Simulation summary

1. tetragonal SrMoF₆ (space group I4/m), +1% uniaxial strain parallel to [110]: MACE-MPA-0 (machine-learned potential) (remark: without LO-TO splitting) highest zone-center phonon 582 cm⁻¹